{"formula": "Fe1 Ni3", "sg": "R-3m", "case": "under biaxial strain of +1% in the (0001) plane", "xc": "DFT-PBE", "DOS near E_F (about ±0.2 eV) [states/eV per atom]": 1.195, "mean carrier speed at the Fermi energy [10⁵ m/s]": 2.710, "spin polarisation of the electronic states near the Fermi level [%]": -68.43, "maximum local spin moment [μB]": 2.501, "observed": "unstrained Fe1 Ni3 (Cu3Au type, Pm-3m): ordered moment = 2.99 μB (for Fe, ordered state)"}